DFT results

ZrMgSb [P4/nmm] / r²SCAN / shortest Mg–Sb bond length: 2.88 Å / shortest Zr–Sb bond length: 3.04 Å
Fe₂YO₄ [C2/m] / r2SCAN+U / Y 4d PDOS per atom integrated over occupied states: 1.2 / centroid of the occupied Y 4d PDOS (EF = 0): -4.98 eV / Fe 3d PDOS per atom integrated over occupied states: 5.9 / centroid of the occupied Fe 3d PDOS (EF = 0): -5.96 eV / O 2p PDOS per atom integrated over occupied states: 5.1 / centroid of the occupied O 2p PDOS (EF = 0): -4.65 eV
Zn₂Ni₃Ti [P4/mmm] / r²SCAN / mean Bader atomic volume of titanium: 10.0 Å^3 / mean Bader atomic volume of nickel: 13.3 Å^3 / mean Bader atomic volume of zinc: 11.3 Å^3
VYF₇ [P2₁/c] / r2SCAN+U shifted to the HSE06 gap / RI (long-wavelength limit): 1.56 / optical permittivity ε_opt: 2.44 / 589 nm refractive index: 1.58 / zero-frequency electronic birefringence Δn(0): 0.058 / refractive-index anisotropy at 589 nm: 0.063 / νd: 45
GeSb [C2/m] / r2SCAN+rVV10 / electron effective mass m*: 0.30 mₑ
SrCPH6I3 [Pm] / r2SCAN shifted to the HSE06 gap / RI (long-wavelength limit): 1.80 / optical permittivity ε_opt: 3.24 / 589 nm refractive index: 1.85 / zero-frequency electronic birefringence Δn(0): 0.033 / refractive-index anisotropy at 589 nm: 0.037 / νd: 24
C₁₀H₆Br₂Cl₄CuN₂ [C2/c] / HSE / maximum magnitude of the atomic-sphere moment μ(Cu): 0.68 Bohr magnetons
Ir₅Rh [P4/mmm] / r²SCAN / volume: 14 Å^3/atom